DFT results

formula	case	method	shortest Ti–O bond length, q = -3 [angstrom]
zircon-type hafnium orthosilicate	Ti in an interstitial position	DD-RSH-CAM	2.03